DFT results

We ran PBEsol on In3PAs2 [Imm2, orthorhombic] and found that its lowest optical phonon at the zone centre (negative if imaginary) is 53.51 cm⁻¹.